Simulation summary

TiTaC2(10-14) slab in R-3m
functional: PET-MAD, on a structure that it relaxed and DFT didn't
E_ads(Cl) (MLIP relaxation and energy): -1.10 eV
energy of adsorption of OH from a machine-learning force field (MLFF) at the MLFF-relaxed geometry: -0.57 eV
ΔE_Cl* − ΔE_OH* (ML potential, structure optimized with the same potential): -0.53 eV

Ti2VB2C2(10-17) slab in R3m
functional: PET-MAD, on a structure that it relaxed and DFT didn't
E_ads(Cl) (MLIP relaxation and energy): -2.07 eV
energy of adsorption of OH from a machine-learning force field (MLFF) at the MLFF-relaxed geometry: -1.84 eV
ΔE_Cl* − ΔE_OH* (ML potential, structure optimized with the same potential): -0.23 eV